## TiAgIn (F-43m)
HSE06 results
lattice constant a: 6.291 Å
density: 7.219 g/cm3
average distance from each atom to its closest neighbor: 2.724 Å
average distance between Ti and its 4 nearest neighbours: 2.724 Å